Computed values

- BaNi2Cu3 (space group Cmcm): r²SCAN reflectance (450 nm) 50 %, reflectance (550 nm) 55 %, reflectance (633 nm) 57 %, reflectance (650 nm) 57 %
- Ba3U2O7 (space group C2): r2SCAN+U magnetisation 0.21 T
- Ca2RhPt3As4 (space group P-4m2): r²SCAN interband ε2 (3 eV) 8.4, interband ε2 (5 eV) 6.8
- Rb3KAu2As2 (space group Pm): r2SCAN+rVV10 energy of formation -0.59 eV/atom
- Mg4Ag3 (space group R-3): r²SCAN volume 18.5 Å³/atom
- Gd2GeO5 (space group P2_1/c): r²SCAN mean electron mass 0.61 m_e
- Zr6MoIn (space group R-3): r²SCAN elastic constant (C15) -3.7 GPa
- Na3LaU2Se6 (space group C2/m): r2SCAN+rVV10 electron mass (along b) 0.26 m_e, electron mass (along a) 0.26 m_e, electron mass (normal to the ab plane) 0.63 m_e
- NiIr (space group Pnma): r²SCAN states at the Fermi level per eV per atom of its element (Ni 3d) 1.10, states at the Fermi level per eV per atom of its element (Ir 5d) 1.12
- MnGa2SeS3 (space group P1): r²SCAN calculated band gap 2.41 eV
- MgNiRhO4 (space group Imma): r²SCAN Curie temperature 185 K, mean field temperature 256 K, Curie Weiss temperature -66 K, magnon bandwidth 358 meV
- La2NiCuCd4 (space group Amm2): r²SCAN mean Bader basin volume (La) 23.5 Å³, mean Bader basin volume (Ni) 17.5 Å³, mean Bader basin volume (Cu) 17.8 Å³, mean Bader basin volume (Cd) 23.4 Å³
- Ni6Ge2Si (space group P-62m): r²SCAN states at the Fermi level 0.26 per eV per atom
- K2FeS2F (space group P-3m1): r²SCAN Curie Weiss temperature -525 K
- FeZrCl6 (space group C2/c): r2SCAN+U+rVV10 largest spin moment within a sphere 3.61 μB
- HfTa2Ir9 (space group P4/mmm): r²SCAN volume 15.0 Å³/atom
- TlTmSnBr6 (space group P312): r2SCAN+rVV10 energy of formation -1.41 eV/atom
- BaPu2Cl8 (space group P-1): r2SCAN+rVV10 nearest neighbours (Pu–Cl) 2.79 Å, nearest neighbours (Ba–Cl) 3.15 Å
- CuRhCl4 (space group P-1): r2SCAN+rVV10 mean Bader charge (Cu) 0.74 e, mean Bader charge (Rh) 0.97 e, mean Bader charge (Cl) -0.43 e
- La4Ni3Cu (space group Pmm2): r²SCAN nearest neighbours (Ni–Cu) 2.65 Å, nearest neighbours (Ni–Ni) 2.72 Å, nearest neighbours (La–Ni) 2.91 Å, nearest neighbours (La–Cu) 2.97 Å
- K2SbBr5 (space group C2): r2SCAN+rVV10 electron mass (along b) 0.15 m_e, electron mass (along c) 19 m_e
- zinc orthoborate (space group C2/c): r²SCAN nearest neighbours (B–O) 1.36 Å, nearest neighbours (Zn–O) 1.90 Å
- CrZnAl2 (space group I-4m2): r²SCAN reflectance (450 nm) 55 %, reflectance (550 nm) 51 %, reflectance (633 nm) 51 %, reflectance (650 nm) 48 %
- Y3Ni3Ge (space group C2/m): r²SCAN energy of formation -0.52 eV/atom
- TlPd2S3 (space group R-3m): r²SCAN energy of formation -0.45 eV/atom
- Cs2LiAcCl6 (space group Fm-3m): HSE06 calculated least direct gap 6.62 eV, calculated band gap with spin-orbit coupling 6.60 eV, calculated least direct gap with spin-orbit coupling 6.60 eV
- HgAsP (space group R3m): r2SCAN+rVV10 hole mass (in the ab plane) 4.1 m_e, hole mass (along c) 0.11 m_e
- TiNbN (space group Pmmn): r²SCAN nearest neighbours (Ti–N) 2.06 Å, nearest neighbours (Nb–N) 2.19 Å
- SrEuNiO2Br2 (space group I4mm): r2SCAN+U electron density of states mass 16 m_e, effective density of conduction states at 300 K 1.6e+21 per cm³, distance to the next conduction band of its spin 1.12 eV, hole density of states mass 25 m_e, effective density of valence states at 300 K 3e+21 per cm³, distance to the next valence band of its spin 0.00 eV
- Nb12Al3Sb (space group Pmmm): r²SCAN resistivity times mean free path along worst axis 14.5 ×10⁻¹⁶ Ω m²
- Mg2RhBi2 (space group I4_1/amd): r2SCAN+rVV10 unscreened plasma energy of free electrons 3.55 eV, lowest plasmon 14.25 eV, plasmonic quality −ε1/ε2 at 633 nm 0.24, sunlight absorbed by an opaque piece 40 %, daylight through a 10 nm film 27 %, width of hyperbolic range 0.00 eV
- ZrPt7Ge2 (space group I4/mmm): r²SCAN permittivity at 633 nm (ε1) 16, permittivity at 633 nm (ε2) 34